First-principles data

wurtzite GaN (space group P63mc), Ru on Ga's site, charge 0, spin 1/2, about Cs symmetry, nucleus: N with 3 Ga at 1.91 to 1.95 Å and 1 Ru at 2.03 Å, 2.03 Å from the atom with the most spin, mean of 2 alike
functional: HSE06
¹⁴N Fermi contact hyperfine constant: 14.3 MHz
dipolar hyperfine coupling T of ¹⁴N (A∥ = A_iso + 2T): 4.34 MHz
¹⁴N nuclear quadrupole coupling constant: -0.62 MHz
asymmetry of the EFG tensor: 0.76
Voronoi spin population of the atom: 0.073 electrons
integrated s spin density inside the atomic PAW sphere: 0.005 electrons

h-BN (space group P63/mmc), Al on B's site next to Si on B's site, at the measured lattice, charge 0, spin 1/2, about C1 symmetry, nucleus: N with 3 B at 1.44 to 1.45 Å, 3.12 Å from the atom with the most spin
functional: DD-PBE0 on HSE06 geometries
¹⁴N Fermi contact hyperfine constant: 11.6 MHz
dipolar hyperfine coupling T of ¹⁴N (A∥ = A_iso + 2T): 2.44 MHz
¹⁴N nuclear quadrupole coupling constant: -0.12 MHz
Voronoi spin population of the atom: 0.058 electrons

wurtzite AlN (space group P63mc), Sc on Al's site next to interstitial N, charge 0, spin 1/2, about Cs symmetry, nucleus: N with 4 Al at 1.87 to 1.90 Å, 2.74 Å from the atom with the most spin, mean of 2 alike
functional: DD-PBE0 on HSE06 geometries
¹⁴N Fermi contact hyperfine constant: 8.83 MHz
dipolar hyperfine coupling T of ¹⁴N (A∥ = A_iso + 2T): 1.97 MHz
Voronoi spin population of the atom: 0.036 electrons